Al2MnO4 in I41/amd, Pb dopant on an Al site, 1 out of 8 by r²SCAN+rVV10 => theoretical largest spacing between adjacent energy levels near the Fermi level 2.006 eV, theoretical HOMO-LUMO gap 0.000 eV
Lu2Se3 in Immm, (010) facet, 11.0-Å-thick slab by DFT-PBEsol => surface formation energy 0.44 J m⁻²
Zn2CdS2Se in P3m1 by DFT-HSE06 => theoretical largest spacing between adjacent energy levels near the Fermi level 2.375 eV, theoretical HOMO-LUMO gap 2.375 eV
Mo2W in Fmmm, (001) facet, 20.0-Å-thick slab by optB88-vdW => density of electronic states g(E) within roughly 0.2 eV on either side of the Fermi level 0.713 states/eV per atom
GaBSb2 in R3m, (11-20) facet, 6.0-Å-thick slab by DFT-r2SCAN (remark: doubtful) => density of electronic states g(E) within roughly 0.2 eV on either side of the Fermi level 0.073 states/eV per atom
Hg2Cd2SSe3 in Pm by DFT-PBE => atomic volume 29.2 Å^3/atom
Cd2MgS3 in Imm2 by HSE06@PBE => theoretical Eg (direct) 2.662 eV
Ni2SrAs2 in I4/mmm, neutral As-site vacancy, 25-atom supercell, +1.2% in-plane biaxial strain, (001)-oriented in the ordered crystal's frame, pure-element reservoirs by DFT-PBE => defect formation energy 1.74 eV
Zr2WTiSe8 in P2/m, sheet, 2 layers by rev-vdW-DF2 => density of electronic states g(E) within roughly 0.2 eV on either side of the Fermi level 0.539 states/eV per atom
Ag in Fm-3m by DFT-PBEsol => density of electronic states g(E) within roughly 0.2 eV on either side of the Fermi level 0.275 states/eV per atom, mean magnitude of the group velocity on the Fermi surface 13.86 10⁵ m/s
CaAl2Si2 in P-3m1, (11-20) surface, 8.3 Å film by DFT-PBE (remark: doubtful: it includes the strain energy of another functional's geometry) => surface formation energy 0.94 J m⁻²
chalcopyrite InCuS2, (110) facet, 5.9-Å-thick slab by revPBE => theoretical Eg (direct) 1.091 eV [lab value: bulk InCuS2 (tetragonal, I-42d): band gap = 1.5 eV (direct)]
Ca3GeO in Imma, neutral Ca-site vacancy (11-fold site), 30-site supercell, all Δμ = 0 relative to the elemental phases by DFT-PBEsol => defect formation energy 2.12 eV
C40 NbSi2 in P6222, (0001) facet, 11.0-Å-thick slab by DFT-r2SCAN => density of electronic states g(E) within roughly 0.2 eV on either side of the Fermi level 0.722 states/eV per atom
GaInSSe in R3m, two-dimensional crystal, N = 2 layers by DFT-r2SCAN => theoretical bandgap 1.53 eV
Al2GaP3 in I-4m2, (100) facet, 3.9-Å-thick slab by DFT-PBEsol => conduction band minimum below the vacuum level 3.79 eV
CsCl-type GaCo by r²SCAN+rVV10 => density of electronic states g(E) within roughly 0.4 eV on either side of the Fermi level 0.533 states/eV per atom
Al4GaPSb4 in R3m by DFT-PBEsol => atomic volume 27.3 Å^3/atom
AlSb in P3m1, Pb dopant on an Al site, 1 out of 18 by DFT-r2SCAN (remark: doubtful) => net spin magnetisation per cell 0.500 μB, largest single-site spin moment (m_max) 0.037 μB
Sn2ZrHfBa4O12 in I4/mmm by DFT-PBEsol => electron effective mass 0.29 m_e
wurtzite ZnTe in P63mc, (10-10) facet, 11.1-Å-thick slab by DFT-PBE (remark: doubtful: it includes the strain energy of another functional's geometry) => surface formation energy 0.20 J m⁻² [lab value: ZnTe (F-43m): surface energy = 0.56 J/m² ((110) face, fracture energy, fracture experiments)]
InBPSb in P3m1 by DFT-PBEsol => bulk modulus B 77 GPa
GeSiO4 in Pmn21, (100) facet, 7.0-Å-thick slab by HSE06@PBE => conduction band minimum below the vacuum level 5.52 eV
TiMo7 in Cmmm, Nb substituting for Ti, 1 in 4 by DFT-r2SCAN => density of electronic states g(E) within roughly 0.4 eV on either side of the Fermi level 0.507 states/eV per atom
MoWTe4 in P-6m2, neutral Mo-site vacancy, 24-site supercell, all Δμ = 0 relative to the elemental phases by PET-OMat-S (machine-learned potential) (remark: doubtful: it includes the strain energy of another functional's geometry) => defect formation energy 2.89 eV
BN in P-6m2, sheet, 1 layer by rev-vdW-DF2 => ionization potential 5.98 eV
Ta2MoCo in Fm-3m, (110) surface, 8.8 Å film by DFT-PBEsol => WF 4.70 eV
MoSi2C3 in P3m1 by optB86b-vdW => density of electronic states g(E) within roughly 0.4 eV on either side of the Fermi level 0.339 states/eV per atom
Al2GaInO6 in R3 by DFT-r2SCAN => bulk modulus B 223 GPa
NaI, (110) film, about 11 Å thick, with Ag for the outermost Na by DFT-PBEsol => conduction band minimum below the vacuum level 4.53 eV
Sb2S3 in Pnma, two-dimensional crystal, N = 3 layers by r²SCAN+rVV10 => conduction band minimum below the vacuum level 4.15 eV
GaAlP2 in P-4m2 by MS2 => atomic volume 20.6 Å^3/atom